DFT results

When the reaction HCl(g) → HCl(surface, split or whole) on initially bare bixbyite In2O3(111), after adsorbing 6.8 HCl per nm² (1.78 nm² cell) is calculated with (RPA+rSE)@PBEsol//r2SCAN+rVV10 (remark: not checked against measurements; a rebuilt layer, which a real surface needn't reach), the integral reaction energy at this coverage, averaged from zero coverage is -1.40 eV.
We ran HSE06 ΔSCF on r2SCAN+rVV10 geometries on a surface N atom (bonded to 4 Al; 2.5 Å below the surface's top heavy atom; one of 5 alike) of F-covered AlN(0001) (3 F per 4 topmost Al) (remark: its lab check passed, but had no case like this; the slab has an unscreened polarization field; the slab's own field lowers the top's lines by roughly 0.55 eV against the substrate's) and found that its N 1s CLS relative to the substrate component is -0.45 eV.
We ran r2SCAN-D4//ωB97X-D3(BJ) on the gas-phase reaction e + AlCl2(OSiH3) → AlCl(OSiH3) + Cl⁺ + 2e (remark: not checked against measurements) and found that its thermodynamic threshold energy at 0 K is 17.95 eV.
We ran scalar-relativistic r2SCAN on the Si + Ir system (two neutral atoms in free space) (lowest-energy spin-unrestricted solution found) and found that its expectation value of the total spin-squared operator S² at r = 2 Å is 0.78.
When a Ga atom (bonded to 4 O at 1.82 to 1.87 Å) (the higher in coupling of 2 such) in low-density a-InGaZnO4 model with ρ = 5.24 g·cm⁻³ (defect-free, melt-quenched sample 6) is calculated with HSE06 on r2SCAN geometries (remark: such values missed their lab check; a learned potential made the glass), the NQCC C_Q for Ga-71 is 16.4 MHz.
When an In atom (bonded to 5 O; to 6 O without the defect; 3.67 Å from the defect) at interstitial H (charge -1; as H on metal; nearest metals Zn at 1.6 Å, In at 1.8 Å, In at 3.2 Å, In at 3.4 Å and Ga at 3.5 Å) in amorphous In-Ga-Zn oxide (In:Ga:Zn = 2:1:1) is calculated with HSE06 on r2SCAN geometries (remark: such values missed their lab check, which had only other elements; a learned potential made the glass; usually not the lowest form at this charge; includes a lasting rearrangement of the glass), the ¹¹⁵In NMR quadrupolar coupling parameter C_Q is 373 MHz.
When Y2Au2In (P4/mbm) (r²SCAN geometry) is calculated with r2SCAN+SOC + Boltzmann transport with a constant mean free path (remark: the same calculation in r2SCAN missed its lab check; the mean Hall coefficient's sign depends on the scattering that is assumed; so anisotropic that a polycrystal's value can lie far from the mean), the ordinary low-field Hall coefficient R_H for B ∥ a at 295 K (negative for electrons) is 0.941 ×10⁻¹⁰ m³/C, the low-field ordinary Hall coefficient R_H at 295 K for B ∥ c is -6.72 ×10⁻¹⁰ m³/C and the ordinary Hall effect (OHE) coefficient averaged over orientations at 295 K (weak field, negative for electrons) is -1.61 ×10⁻¹⁰ m³/C.
When O-deficient site (V_O) with 2 H added, close to the a-HfO2/a-InGaZn4O7 interface (at a depth of 1.8 Å in amorphous InGaZn4O7 from interface 1) is calculated with DFT-r2SCAN (remark: one site in one model; one charge is only metastable; its depth differs with its charge; the same calculation in HSE06 missed its lab check), the defect level (+2/+1) above E_V of a-InGaZn4O7 is 2.77 eV.
When a 5-layer stack of WSe2 in AbA BcB CaC BcB AbA stacking (stacking listed bottom to top, anions in uppercase) is calculated with rev-vdW-DF2 (remark: not checked against measurements), the in-plane lattice constant held at the single-layer value is 3.299 Å, the interlayer binding energy per van der Waals gap is 22.48 meV Å⁻², the electrostatic potential offset between vacuum plateaus (top minus bottom) is 0.0 mV and the vertical electric polarisation P_2D (upwards taken as positive) is 0.000 pC/m.
We ran HSE06 on r2SCAN geometries on a Zn atom (neighbours O at 1.94, 1.99 and 2.01 Å; H at 1.70 Å; nearest metal Zn at 2.90 Å; 1.7 Å from the defect) at interstitial H (charge 0; as H on metal; nearest metals Zn at 1.7 Å, Zn at 1.7 Å, Zn at 2.6 Å, Zn at 2.8 Å and Zn at 3.1 Å) in amorphous In-Ga-Zn oxide (In:Ga:Zn = 2:1:3) (remark: a learned potential made the glass; the isotropic part lacks core polarization; this form is never the stable one in HSE06) and found that its zinc-67 isotropic hyperfine constant is -46.2 MHz, its principal value of A(⁶⁷Zn) with the smallest magnitude is -31.4 MHz, its intermediate-magnitude ⁶⁷Zn A-tensor principal component is -48.2 MHz and its ⁶⁷Zn hyperfine tensor eigenvalue of greatest magnitude is -59.0 MHz.
We ran optB88-vdW//rev-vdW-DF2 on the dissociation of adsorbed Al(CH3)F into adsorbed Al(CH3) and F on W(110) (remark: this method puts whole depositions too far uphill) and found that its reaction energy at infinite separation of the adsorbed species is 0.25 eV.
When the Ge_Si-O_C complex in 4H-silicon carbide (4H polytype, charge 0, on the Si site with 4 C at 1.89 to 1.90 Å and the C site with 4 Si at 1.89 Å, atom: Si with 1 O at 1.68 Å and 3 C at 1.84 to 1.91 Å, 1.7 Å from the defect) is calculated with HSE06 ΔSCF on r2SCAN geometries (remark: such values missed their lab check; the frozen core may make Si's shifts 10 to 20% too large), the Si 2p core-level shift relative to the same site in the perfect crystal is 0.66 eV and the Si 2p BE shift referenced to the mean over Si sites in the pristine host is 0.68 eV.
When the gas-phase dissociation Ir(MeCp)(cod)⁺ → Ir(MeCp) + cod⁺ (cod: 1,5-cyclooctadiene) is calculated with ωB97M-V//ωB97X-D3(BJ) (remark: not checked against measurements), the dissociation energy D_0 is 7.17 eV.
When the gas-phase reaction GaCp3 + H2O → GaCp2(OH) + CpH is calculated with transition-state theory on ωB97M(2)//PBE0-D3(BJ) (remark: not checked against measurements; the barrier from the reactants' complex may be much higher), the lg(k′/s⁻¹) at 200 °C and 100 Pa coreactant partial pressure, pseudo-first-order is 0.0, the lg(k′/s⁻¹) at 300 °C and 100 Pa coreactant partial pressure, pseudo-first-order is 0.4 and the lg(k′/s⁻¹) at 400 °C and 100 Pa coreactant partial pressure, pseudo-first-order is 0.6.
We ran r2SCAN-D4//ωB97X-D3(BJ) on the gas-phase dissociative electron attachment e⁻ + GaCl3(NHMe2) → GaCl2(NHMe2) + Cl⁻ (remark: not checked against measurements) and found that its thermodynamic threshold energy at 0 K is 0.90 eV.
We ran PW6B95-D3(BJ)//ωB97X-D3(BJ) on the gas-phase reaction between MoO2Cl2 and CH3 yielding MoO2Cl and CH3Cl by abstraction (remark: the same calculation in ωB97M-V missed its lab check on activation energies; the saddle lies below the separated products) and found that its 298 K activation enthalpy for the doublet channel measured from the separated-reactant asymptote is 43.9 kJ/mol.
We ran PBE0-D3(BJ)//ωB97X-D3(BJ) on the gas-phase reaction Ru(C2H5)Cp(CO)2 + Si(NH2)4 → Ru(NHSi(NH2)3)Cp(CO)2 + C2H6 (second reactant: a molecular model of an amino group; surface modeled: silicon nitride) (remark: not checked against measurements; another of the model's groups binds in the highest saddle, which may lie too low) and found that its activation enthalpy at 298 K relative to the separated reactants on the singlet surface is 147.0 kJ/mol.
We ran binary-encounter-Bethe (BEB) theory on Hartree-Fock orbitals with an ωB97M-V threshold on gaseous OsI4 (name: osmium tetraiodide) (remark: not checked against measurements; Hartree-Fock's electronic state may differ from DFT's) and found that its electron-impact ionization rate constant (Maxwellian EEDF, T_e = 2 eV) is 1.5e-15 m³/s, its electron-impact ionization rate constant (Maxwellian EEDF, T_e = 3 eV) is 9.9e-15 m³/s, its electron-impact ionization rate constant (Maxwellian EEDF, T_e = 5 eV) is 5.3e-14 m³/s and its electron-impact ionization rate constant (Maxwellian EEDF, T_e = 10 eV) is 2.2e-13 m³/s.
When the reaction Si-H* + BuSH → Si-SBu* + H2 (BuSH = butanethiol) on (0001)-oriented β-Si3N4 surface exposing 6.0 Si-H sites/nm² and 6.0 NH sites/nm² (lateral cell area 1.50 nm², under 10 Pa of gas) is calculated with transition-state theory on r2SCAN+rVV10 (remark: not checked against measurements), the log10 of the pre-exponential of the product desorption step in s⁻¹ at 250 °C is 12.5 and the base-10 logarithm of the product desorption rate constant in s⁻¹ at 250 °C is 12.9.
When the reaction Si-O + HF → Si-F + H-O of one molecule with one Si-O bond in amorphous SiO_x network with stoichiometry x = 1.5 (represented by Si44O66) (lowest identified by screening such bonds) is calculated with r2SCAN on r2SCAN+rVV10 geometries (remark: the same calculation in r2SCAN+rVV10 missed its lab check on reaction energies; the glass is a bond-switching model), the energy of reaction from the separated gas molecule and glass, negative when energetically favored is -0.55 eV.
We ran harmonic transition-state theory on RPBE//rev-vdW-DF2 on scission of surface-bound CHCHCHCHCCH into surface-bound CHCHCHCCH and CH on the Al termination of θ-CuAl2(001) (remark: the surface itself rearranges) and found that its log10(k_f/s⁻¹) at 200 °C is 1.4, its log10(k_f/s⁻¹) at 300 °C is 3.5, its log10(k_f/s⁻¹) at 400 °C is 5.0 and its log10 of the reverse reaction rate per site in s⁻¹ at unit coverages and 300 °C is 1.4.
We ran rev-vdW-DF2//r2SCAN+rVV10 on SiMe3Cl adsorbed on bare MgO(100) (coverage 0.71 per nm², intact) (remark: not checked against measurements; at best metastable, as a reacted form is lower in r2SCAN+rVV10) and found that its adsorption energy (negative if bound) is -0.38 eV.
When the reaction Ru(C6H6)(chd)* → Ru(C6H6)* + chd* on Al-terminated RuAl(100) (chd: 1,3-cyclohexadiene) is calculated with optB88-vdW//rev-vdW-DF2 (remark: the same calculation in rev-vdW-DF2 missed its lab check; a lower path, on which other bonds change too, may exist; a much lower path may exist; no saddle, and the path may rise further), the energy of the highest point on the proposed path relative to the adsorbed reactant is 3.10 eV and the E_max of the proposed path vs. gas-phase reactant is 2.35 eV.
We ran PBE0-D3(BJ)//ωB97X-D3(BJ) on the gas-phase dissociative ionization e⁻ + SiF3(StBu) → SiF2(StBu)⁺ + F + 2 e⁻ (remark: not checked against measurements) and found that its thermodynamic threshold energy at 0 K is 13.79 eV.
When the reaction triazole → C2H2N3* + H* (by N-H scission, opening one of the surface's Si-O bonds; triazole = 1,2,4-triazole) on methylated amorphous SiO2 with 2.8 Si-CH3/nm² and 1.4 OH/nm² (model of SiOCH) (lateral cell area 1.45 nm², under 10 Pa of gas) is calculated with transition-state theory on ωB97M-V//r2SCAN+rVV10 (remark: r2SCAN+rVV10 missed its lab check on sticking probabilities; one patch of a glass that a learned potential made; the slab may have a lower form; with estimated vibrations), the log10 of the surface reaction rate constant relative to the adsorbed state, k in s⁻¹, T = 250 °C is -9.2.
When the intermediate in the aqueous cleavage of the Zn-O bond of Zn(OH)(H2O)2-OGa(OH)2(H2O) (a cluster model of an oxide of In, Ga, Zn or Sn, such as IGZO or ITO) by HCl (3 further explicit waters, etchant at 1 mol/L, its parts already together, a path on which the metal first binds the new group; at this point: with the bond whole and a new group other than water on the metal) is calculated with B3LYP-D4/C-PCM, the Zn–O distance to the leaving group is 1.989 Å, the new-bond length d(Zn–Cl) is 2.233 Å and the angle θ between the newly formed bond and the bond to the leaving group (LG) is 119 °.
We ran ωB97M-V//ωB97X-D3(BJ) on Br⁻ formation from gas-phase CFBrI2⁻ by neutral loss of CFI2 (remark: not checked against measurements) and found that its dissociation energy D_0 is 0.96 eV.
We ran ωB97M-V//ωB97X-D3(BJ) on the gas-phase reaction Al(CH3CH(CH3)O)(CH3)2 + Si(NH2)4 → Al(NHSi(NH2)3)(CH3)2 + CH3CH(CH3)OH (second reactant: a molecular model of an amino group; surface modeled: silicon nitride) (remark: not checked against measurements; the new group bends back onto the metal, which a surface may not allow) and found that its Δ_rH(298 K) is -11.1 kJ/mol, its reaction Gibbs free energy (T = 100 °C, p = 1 bar) is -8.5 kJ/mol, its reaction Gibbs free energy (T = 200 °C, p = 1 bar) is -8.5 kJ/mol, its reaction Gibbs free energy (T = 300 °C, p = 1 bar) is -8.6 kJ/mol and its reaction Gibbs free energy (T = 400 °C, p = 1 bar) is -8.7 kJ/mol.
We ran B3LYP-D4/C-PCM on the intermediate in the aqueous cleavage of the Si-Si bond of Si(SiH3)3-SiH3 (a cluster model of silicon) by HF2⁻ (3 further explicit waters, etchant at 1 mol/L, associative path; at this point: adduct) and found that its r(Si–Si_leaving) is 2.339 Å, its new-bond length d(Si–F) is 1.995 Å and its angle θ between the newly formed bond and the bond to the leaving group (LG) is 89 °.
When tetrakis(dimethylamido)hafnium adsorbed on a full inhibitor layer of acetylacetone (enol) (bound by Hacac + OH* → C5H7O2* + H2O; 3.3 per nm²) on amorphous HfO2 with 6.7 OH per nm² (1.19 nm² cell) is calculated with optB88-vdW//r2SCAN+rVV10 (remark: not checked against measurements; one patch of a glass that a learned potential made), the molecular E_ads, negative for exothermic adsorption is -1.00 eV.
We ran r2SCAN+rVV10//rev-vdW-DF2 on decomposition of adsorbed P(CH3)3 to adsorbed P(CH3)2 and adsorbed CH3 on the Cu(111) surface (remark: not checked against measurements) and found that its reaction energy at infinite separation of the adsorbed species is 0.63 eV.
We ran HSE06 ΔSCF on r2SCAN geometries on amorphous 1:1:4 indium-gallium-zinc oxide (defect-free, melt-quenched sample 4) (remark: such values missed their lab check; a learned potential made the glass) and found that its change in the mean O 1s − In 3d binding energy difference relative to crystalline In2O3 is 0.01 eV, its change in the average O 1s − Ga 2p binding energy difference relative to crystalline β-Ga2O3 is -0.32 eV and its change in the mean O 1s − Zn 2p binding energy difference relative to crystalline ZnO is -0.37 eV.